DFT results

At the SCAN+rVV10 level, LaIrGa3 [I4mm] shows an average DOS within approximately ±0.2 eV of the Fermi level of 0.548 states/eV per atom.

At the GGA-PBEsol level, a (001)-oriented surface of PtRu₆Ta₅ [Immm] (thickness t = 19.0 Å) shows an average DOS within approximately ±0.2 eV of the Fermi level of 0.623 states/eV per atom.

According to OFR2, a (100)-oriented surface of Sn₃Pd₂Mg₈ [Cmmm] (thickness t = 13.0 Å) (remark: doubtful) has an average DOS within approximately ±0.2 eV of the Fermi level of 0.345 states/eV per atom.

At the GGA-PBEsol level, a (110)-oriented surface of Nb₂Ta₄C₅ [C2/m] (thickness t = 9.0 Å) shows an average DOS within approximately ±0.2 eV of the Fermi level of 0.500 states/eV per atom.

According to GGA-PBEsol, the (110) surface of SrGaSb [Pnma] (8.3 Å film) has an average DOS within approximately ±0.2 eV of the Fermi level of 0.213 states/eV per atom.

At the GGA-PBEsol level, a (100) film of BaTiNiAs2 (about 12 Å thick, with Zr for the outermost Ti) shows an average DOS within approximately ±0.2 eV of the Fermi level of 0.406 states/eV per atom, a near-EF spin polarization of 22.66 % and a maximum site-projected spin moment of 0.190 Bohr magnetons.

At the AM05 level, the (001) surface of ZrAuAl2 [Cmcm] (13.4 Å film) shows an average DOS within approximately ±0.2 eV of the Fermi level of 0.690 states/eV per atom.

At the r2SCAN+D3(BJ)-ATM level, a (001)-oriented surface of ZnIr₆Ti₅ [Immm] (thickness t = 6.2 Å) shows an average DOS within approximately ±0.2 eV of the Fermi level of 0.888 states/eV per atom.

According to HSE, the (100) surface of Fe2B [I4/mcm] (5.0 Å film) has an average DOS within approximately ±0.2 eV of the Fermi level of 0.253 states/eV per atom, a near-EF spin polarization of -17.07 % and a maximum site-projected spin moment of 2.953 Bohr magnetons.

At the GGA-PBEsol level, a (101̄0)-oriented surface of ZnV₂N [P6₃/mmc] (thickness t = 7.4 Å) shows an average DOS within approximately ±0.2 eV of the Fermi level of 0.807 states/eV per atom.

At the GGA-PBEsol level, a (100)-oriented surface of Cu₂Ag₇ [P1̄] (thickness t = 9.3 Å) shows an average DOS within approximately ±0.2 eV of the Fermi level of 0.280 states/eV per atom.

According to r²SCAN, a (101̄1)-oriented film of In₄PdPt₂ (~7 Å thick, indexed on the ordered crystal's axes, outermost In replaced by Mg) (remark: doubtful) has an average DOS within approximately ±0.2 eV of the Fermi level of 0.375 states/eV per atom.

According to r²SCAN, CuAg₆ [R3̄m] has an average DOS within approximately ±0.2 eV of the Fermi level of 0.259 states/eV per atom.

According to TASK, a (100)-oriented film of InZrSc (ca. 8 Å thick, outermost indium exchanged for thallium) has an average DOS within approximately ±0.2 eV of the Fermi level of 0.788 states/eV per atom.

At the HSE level, a (110)-oriented surface of RuMn₄Nb₅ [P4/mmm] (thickness t = 6.5 Å) shows an average DOS within approximately ±0.2 eV of the Fermi level of 0.494 states/eV per atom, a near-EF spin polarization of -16.24 % and a maximum site-projected spin moment of 3.500 Bohr magnetons.

According to PBEsol+SOC, a (001)-oriented film of La₅Mg₆Sr (t_film ≈ 8 Å, surface ∥ parent {110}_cubic) (remark: doubtful) has an average DOS within approximately ±0.2 eV of the Fermi level of 1.353 states/eV per atom.